First-principles data

crystal & symmetry & system & method & calculated band gap [eV] \\
\hline
ScNiSn(10-10) surface & No. 189 & 12.3 Å thick film & HSE06 & 0.00 \\
GdRu2B2 & Fddd & - & optPBE-vdW & 0.00 \\